tetragonal BaMnSi (P4/nmm)
functional: r²SCAN
G: 22.8 GPa
Young's modulus: 54 GPa

cubic Ti3Ru (Fm-3m)
functional: GGA-PBEsol
magnetic moment: 0.00 μB per atom

tetragonal RbAgMnI4 (I-4)
functional: r2SCAN+U
calculated band gap: 3.06 eV

monoclinic LiMn4CrO8 (Cm)
functional: r2SCAN+U
average volume per atom: 10.6 Å3/atom

2H delafossite CuFeO2
functional: GGA-PBE
density: 5.41 g cm⁻³
energy above the lowest-energy combination of other phases: 43 meV atom⁻¹
atomization energy per atom: 4.57 eV/atom
experiment: CuFeO2 (delafossite, R-3m): density 5.503 g/cm³ (calculated from lattice constants, X-ray cell)

trigonal YScNb2N4 (P-3m1)
functional: r²SCAN
magnetic moment: 0.00 μB per atom

ZrAl3-type MgPd3
functional: r²SCAN
average volume per atom: 15.2 Å3/atom

orthorhombic Sr2OI2 (Ibam)
functional: r2SCAN+rVV10
density: 4.73 g cm⁻³
energy above the lowest-energy combination of other phases: -9 meV atom⁻¹
atomization energy per atom: 4.35 eV/atom

Mn6Fe3InGa2 (Imm2)
functional: r²SCAN
average volume per atom: 14.1 Å3/atom

brannerite CdV2O6
functional: r²SCAN
magnetic moment: 0.00 μB per atom

hexagonal CoO (P6_3/mmc)
functional: HSE
magnetic moment: 0.00 μB per atom

monoclinic K2S2O7 (C2)
functional: HSE
calculated lowest direct bandgap: 7.15 eV
density: 2.23 g cm⁻³
energy above the lowest-energy combination of other phases: 14 meV atom⁻¹
experiment: K2S2O7 (monoclinic, C2/c): density 2.512 g/cm³

C5H2NCl5 (P1)
functional: r2SCAN+rVV10
density: 1.84 g cm⁻³
energy above the lowest-energy combination of other phases: 208 meV atom⁻¹
atomization energy per atom: 4.29 eV/atom

orthorhombic Ca2HgSb2 (Cmc2_1)
functional: HSE
average volume per atom: 29.7 Å3/atom

AlB2-type MnB2
functional: r²SCAN
G: 166 GPa
Young's modulus: 388 GPa

monoclinic MoTcF7 (C2)
functional: r2SCAN+U
max. atomic moment: 1.51 μB
magnetization: 0.00 T
energy of the lowest non-ferromagnetic order relative to the ferromagnetic state: -45 meV per magnetic atom